Calculated properties

DFT-r2SCAN predicts that neutral V_O in TiGe2O6 (Pbcn) has a vacancy-induced change in total magnetic moment of 0.00 μ_B.

DFT-HSE06 gives a neutral O vacancy in InSiAsO6 (P-31c) a vacancy-induced change in total magnetic moment of 0.00 μ_B.